Simulation summary

Calculations on the (110) surface of diamond cubic Si (Fd-3m) (9.6 Å film, hydrogen-capped) with PBE yield a surface energy relative to the bulk and H2 molecules of 0.141 J/m².
With PBE, we obtain for the (010) surface plane of gallium-I (t_film = 3.9 Å) (remark: doubtful) a density of states within about 0.2 eV of the Fermi level of 0.368 states/eV per atom.
Calculations on Ti3GeO8 (Imm2) with r2SCAN+rVV10 (remark: doubtful: it includes the strain energy of another functional's geometry) yield an energy of mixing from TiO2 and GeO2 in the I4/mmm structure of -5.721 meV/atom.
With PET-OMat-S (machine-learned potential), we obtain for the neutral H interstitial (H_i) in C15 ZrZn2 (Fd-3m) (in the zinc-rich limit, using a cell of 24 atoms) a formation energy of -0.06 eV.